## 3C-CSi (space group No. 216), substitutional P on the C site, charge state +1
HSE results
P-Si bond length (4 nearest Si atoms): 2.13 Å
force constant k of the P–Si stretch (4 nearest Si atoms): 15.3 eV/Å²